DFT results

* Ruddlesden-Popper phase Ca4Hf3O10, stress-free, space group P21/c, the ideal Ruddlesden-Popper cell's axes a ≤ b: LDA (remark: the same calculation in r2SCAN+rVV10 missed its lab check; the Ruddlesden-Popper cell can't hold tilts that may lower it) soft-mode frequency along the a axis 178 cm^-1, frequency of the soft mode polarized along b 178 cm^-1, frequency of the soft mode polarized along c 173 cm^-1, proportion of the ionic dielectric response along a arising from the soft phonon 0.15, proportion of the ionic dielectric response along b arising from the soft phonon 0.15, soft-mode fraction of the ionic dielectric constant along c 0.26
* bixbyite In2O3 (Ia-3), substitutional cobalt impurity at the indium site, in its lowest form at each charge: r2SCAN (remark: the supercell may bias an open shell's anisotropy; not checked against measurements) lowest eigenvalue of the elastic dipole tensor in charge state 0 (positive for lattice expansion) -8.7 eV, middle principal value of the elastic dipole tensor P_ij at q = 0 (positive = expands the crystal) -8.1 eV, elastic dipole tensor, max. principal value (q = 0, > 0 for expansion) -7.6 eV
* M-phase (P21/c) ZrO2 (001) film with 5 layers of metal ions and vacuum on both sides, bare: r2SCAN+rVV10 (remark: not checked against measurements) mean bond length of surface oxygen with 2 cation neighbours 2.04 Å, mean Bader charge q_B of μ_2-O at the surface -1.27 e, mean bond length of surface oxygen with 3 cation neighbours 2.07 Å, mean Bader charge q_B of μ_3-O at the surface -1.29 e, mean bond length of surface oxygen with 4 cation neighbours 2.26 Å, mean Bader charge q_B of μ_4-O at the surface -1.37 e
* aqueous C2H7O7P2⁻ ion, singlet, closed by a hydrogen bond from an acidic OH to another of its oxygens, protonated at alcohol O and phosphoryl O ×3; ligand, in any protonation state: 1-hydroxyethane-1,1-diphosphonate: ωB97M-V/SMD//B3LYP-D4 with no outer waters most negative IAO atomic charge among the donor atoms -1.09 e, intrinsic atomic orbital (IAO) charge of the most positive hydrogen 0.434 e
* gas-phase reaction Si(CH3)3(OCH3) + C6H5OH → Si(CH3)3(OC6H5) + CH3OH, second reactant: a molecular model of a phenolic hydroxyl; surface modeled: an oxidised carbon mask, or a resist: r2SCAN-D4//ωB97X-D3(BJ) (remark: not checked against measurements) heat of reaction ΔH at 298 K 2.9 kJ mol⁻¹
* decomposition of adsorbed Zn(C2H5)2 to adsorbed Zn(C2H5) and adsorbed C2H5 on the Cu(111) surface: RPBE//rev-vdW-DF2 (remark: it probably has a faster way to split; no saddle, as the path falls straight to the products; a reactant or product has no intact minimum) energy of the highest point on the proposed path relative to the gas-phase reactant 0.40 eV
* In-Ga-Zn oxide (amorphous, 3:1:2 metal atomic ratio), O atom (of a hydroxyl; neighbours Ga at 1.94 Å (which has 4 O), Zn at 2.25 Å (4 O), In at 2.27 Å (5 O); H at 0.974 Å; 0.97 Å from the defect) at interstitial H (charge -1; as a hydroxyl; nearest metals Ga at 2.5 Å, In at 2.8 Å, Zn at 2.8 Å, Zn at 3.2 Å and Ga at 3.3 Å): HSE06 ΔSCF on r2SCAN geometries (remark: a learned potential made the glass; it may ionize in a larger cell; metals trap two of the electrons, and in HSE06 such forms are almost never as stable as charge +1; without the cell's charged background, about 0.2 eV higher per unit of positive charge) O 1s binding energy relative to the average for oxygen in the defect-free film 2.40 eV
* clean Ge(001)-2×1, reaction AsH3(g) → AsH2* + H* (dissociative adsorption; AsH2 goes to the Ge atom and H to the Sn atom) at neighbouring atoms of two dimers in one row (bare Ge and bare Sn), 2.56 nm² cell: RPBE//r2SCAN+rVV10 (remark: r2SCAN+rVV10 missed its lab check on barriers; the adsorbed state is at another site) activation energy from the adsorbed state 0.67 eV
* pristine W(110), trimethoxy(propyl)silane adsorbed, 1.13 nm² cell: rev-vdW-DF2//r2SCAN+rVV10 (remark: this method missed its lab check on desorption; the adsorbed molecule has a nearly broken bond) molecular ΔE_ads (negative for binding) -2.03 eV
* the aqueous cleavage of the Si-Sn bond of SiH2(OH)-SnH3 (a cluster model of SiGeSn) by HF, 3 further explicit waters, etchant at 1 mol/L, associative path: PBE0-D3(BJ)/SMD//B3LYP-D4 (remark: this method missed its lab check) relative Gibbs energy of the post-reaction complex (25 °C, separated reactants as zero) -63.4 kJ mol⁻¹
* zincblende SiGe, germanium–silicon divacancy, an ordered alloy, charge +1, spin 1/2, about Cs symmetry, nucleus: Si with 4 Ge at 2.40 to 2.41 Å, 3.92 Å from the atom with the most spin: PBEsol on HSE06 geometries atomic spin population (Voronoi partitioning) 0.032 electrons
* zircon-type ZrSiO4, missing oxygen atom, charge -1, spin 1/2, about Cs symmetry, nucleus: Si with 3 O at 1.68 to 1.69 Å, 3.25 Å from the atom with the most spin: DD-PBE0 on HSE06 geometries (remark: the isotropic part lacks core polarization) isotropic ²⁹Si hyperfine parameter A_iso 49.9 MHz, silicon-29 dipolar hyperfine coupling constant (A∥ − A_iso)/2 -2.18 MHz
* the gas-phase ion-pair formation e⁻ + NiCpH → NiCp⁺ + H⁻ + e⁻: B2GP-PLYP-D3(BJ)//ωB97X-D3(BJ) (remark: not checked against measurements) thermochemical threshold at 0 K 9.07 eV
* CoSi2 (Fm-3m), native silicon interstitial, having pushed one Co off its site: r2SCAN + dilute-defect thermodynamics (remark: not checked against measurements) effective defect formation energy in the stoichiometric compound at low temperature 1.43 eV
* perovskite SrTiO3 supercell of 4 formula units with 1 Ti replaced by In and another 1 by Ta, lowest arrangement found, stress-free, space group P1, pseudocubic axes a ≤ b ≤ c: r2SCAN+rVV10 (remark: this method missed its lab check; the cell is polar, so this may be a frozen ferroelectric's response; omits the quantum motion that keeps real SrTiO3 non-polar) soft-mode frequency along the a axis 117 cm^-1, frequency of the soft mode polarized along b 32 cm^-1, frequency of the soft mode polarized along c 91 cm^-1, proportion of the ionic dielectric response along a arising from the soft phonon 0.14, proportion of the ionic dielectric response along b arising from the soft phonon 0.14, soft-mode fraction of the ionic dielectric constant along c 0.19
* removal of one oxygen atom from an isolated HCOOH molecule to leave HOCH, parent molecule: formic acid: B2GP-PLYP-D3(BJ)//ωB97X-D3(BJ) (remark: not checked against measurements) bond dissociation energy at 0 K 7.54 eV
* a-InGaZnO4 at a low density of 4.75 g/cm³, O atom (bonded to 2 In and 1 Ga at 1.85 to 2.18 Å), defect-free, quenched sample 3: r2SCAN (remark: such values missed their lab check; a learned potential made the glass) ¹⁷O quadrupolar coupling constant C_Q 5.71 MHz, asymmetry η_Q of the quadrupole coupling tensor 0.13
* Σ13 (31-40)[0001] symmetric tilt grain boundary in hcp Hf: r2SCAN (remark: may depend on the cell's size; the boundary is a wide layer) largest cavity radius, center to nearest nucleus 2.23 Å
* amorphous SiO2 surface with an OH density of 4.1 nm⁻², reaction [C2H3O2]* + HfCp2Me2 → Me* + [C2H3O2]Hf(C5H5)2Me (HfCp2Me2 = bis(cyclopentadienyl)dimethylhafnium) at a full inhibitor layer of acetic acid (bound by AcOH + OH* → C2H3O2* + H2O; 3.4 per nm²), 1.45 nm² cell, gas at 10 Pa: transition-state theory on HSE06-D3(BJ)//r2SCAN+rVV10 (remark: not checked against measurements; a higher saddle may lie on the way; an unconfirmed saddle; one patch of a glass that a learned potential made; the separated products may be too high; the slab has a lower form; with estimated vibrations) common logarithm of the net per-site reaction rate in s⁻¹ at 150 °C, competition from other reactions ignored -6.5, common logarithm of the net per-site reaction rate in s⁻¹ at 250 °C, competition from other reactions ignored -5.6, common logarithm of the net per-site reaction rate in s⁻¹ at 350 °C, competition from other reactions ignored -5.0
* P21/c monoclinic phase of HfO2 with Sc dopants at 6.25% of cation sites and charge-neutralizing O vacancies at 1.56% of sites, clamped to the polar phase's (001) plane at -3% biaxial strain, in its own lowest orientation, one quasi-random Hf30Sc2O63 cell: r2SCAN+rVV10 average dynamical charge of Sc, Born (transverse) 3.90 e, average dynamical charge of Hf, Born (transverse) 5.13 e, average dynamical charge of O, Born (transverse) -2.56 e
* CaSn (Cmcm), axes c < a < b: RPBE + Boltzmann transport with electron-phonon scattering (remark: the same calculation in r2SCAN missed its lab check on Hall coefficients for a constant mean free path) initial slope dρ_H/dB of the ordinary Hall resistivity for B ∥ a at 295 K (negative if electron-like) -12.1 ×10⁻¹⁰ m³/C, ordinary Hall coefficient for B ∥ b and ω_cτ ≪ 1 at 295 K (R_H < 0 for electrons) 5.27 ×10⁻¹⁰ m³/C, ordinary Hall coefficient R_0 in the low-field limit (T = 295 K, H ∥ c, negative for electrons) -0.795 ×10⁻¹⁰ m³/C, ordinary Hall effect (OHE) coefficient averaged over orientations at 295 K (weak field, negative for electrons) -2.53 ×10⁻¹⁰ m³/C, phonon-limited μ_H at 295 K (from directional averages) 5.9 cm2/V·s
* rearranged OH-terminated amorphous Al2O3 after adsorption of 3.6 HCl/nm², 1.11 nm² cell: r2SCAN+rVV10 (remark: a rebuilt layer, which a real surface needn't reach; one patch of a glass that a learned potential made) average Bader charge on added Cl atoms coordinated to 1 Al -0.82 e, mean length of the Cl-Al bonds formed by added Cl with Al coordination number 1 2.197 Å
* (10-14) NiCl2 surface, reaction Ni* + 2 Cl* + 2 CF3COOH(g) → Ni vacancy + Ni(CF3COO)2(g) + 2 HCl(g) at a top Ni atom (originally bonded to 5 Cl), 1.44 nm² cell: ωB97M-V//r2SCAN+rVV10 (remark: r2SCAN+rVV10 missed its lab check on which materials etch; another spin state is close in energy) energy of the overall reaction per atom removed 3.79 eV
* w-GaN:Sc with Sc at 25% of cation sites, (0001) film at +2% biaxial strain, one quasi-random Ga36Sc12N48 cell, uniform polarization reversal through the layered hexagonal structure: r2SCAN (remark: the same calculation in r2SCAN+rVV10 missed its lab check; real films switch at far lower fields) homogeneous-switching coercive field from the path's steepest slope, forward 23.9 MV/cm, intrinsic coercive field for backward switching, from the steepest slope of the energy path 23.9 MV/cm
* NH3 adsorbed on Mo(110) with a precoverage of 12.5 CO nm⁻², 1.12 nm² cell: optB88-vdW//rev-vdW-DF2 (remark: the same calculation in rev-vdW-DF2 missed its lab check on clean surfaces) E_ad (negative = bound) -0.84 eV, adsorption energy difference from the bare surface (positive if weaker) 0.27 eV
* acac transfer from adsorbed Al(acac)(CH3)2 to the Al/Sc-terminated Al3Sc(111) surface to leave adsorbed Al(CH3)2, acac: acetylacetonate: rev-vdW-DF2 (remark: this method missed its lab check; an earlier saddle may be higher) energy barrier for the surface reaction from the adsorbed initial state 0.33 eV, E_TS relative to the gas-phase reactant -1.18 eV
* the aqueous oxidation of the Si-Ge bond of SiH2(GeH3)-GeH3 (a cluster model of SiGe) by peracetic acid with HF, 3 further explicit waters, etchant at 1 mol/L, its parts already together, one-step oxidation: ωB97M-V/C-PCM//B3LYP-D4 (remark: this method missed its lab check) G(reactant complex) − G(separated reactants) at 25 °C 34.7 kJ mol⁻¹, Gibbs energy of the transition state relative to the separated reactants (Si-O forms, Ge-O forms, Si-Ge breaks, O-O breaks and 2 H transfers, 25 °C) 129.3 kJ/mol, relative Gibbs energy of the post-reaction complex (25 °C, separated reactants as zero) -396.6 kJ mol⁻¹
* m-HfO2, nickel interstitial defect, with the pure elements as reservoirs: r2SCAN with HSE06 band edges (remark: a lower state may be missing; not checked against measurements) formation energy (E_F = E_g/2) 2.12 eV, thermodynamically stable charge state at E_F = E_VBM + E_g/2 1 e
* amorphous In-Zn oxide (In:Zn = 2:1), O atom (neighbours Zn at 1.92 Å (which has 4 O), In at 2.07 Å (5 O), In at 2.10 Å (6 O), In at 2.42 Å (6 O); 1.86 Å from the defect) at an O vacancy (charge +2; the missing O was bonded to 3 In and 1 Zn; nearest metals Zn at 1.9 Å, In at 2.3 Å, In at 2.6 Å, In at 2.7 Å and In at 3.2 Å): LAK on r2SCAN geometries (remark: such values missed their lab check; a learned potential made the glass) ¹⁷O quadrupolar coupling constant C_Q -1.59 MHz, asymmetry η_Q of the quadrupole coupling tensor 0.46
* the gas-phase dissociation InMe(OMe)2 → InMe(OMe) + OCH3: B2GP-PLYP-D3(BJ)//ωB97X-D3(BJ) (remark: not checked against measurements) bond dissociation energy at 0 K 3.08 eV
* gaseous ZrH: r2SCAN-D4//PBE0-D3(BJ) (remark: spin-orbit coupling is treated only roughly; a ground state's spin is unsure) energy of the broken-symmetry doublet relative to the quartet 23.7 kJ mol⁻¹
* D0a MoNi3, r2SCAN structure, axes a < c < b: HSE06 Sharvin conductance per unit area through the (111) plane 0.685 ×10¹⁵ S/m²